Calculated properties

- β-Si3N4 (space group P63/m), C on N's site, charge +1, on the N site with 3 Si at 1.73 Å, atom: N with 1 C at 1.73 Å and 3 Si at 1.89 Å, 1.7 Å from the defect: r²SCAN ground-state Bader charge of N -1.87 e, Bader charge difference Δq of N (defective minus pristine crystal) 0.44 e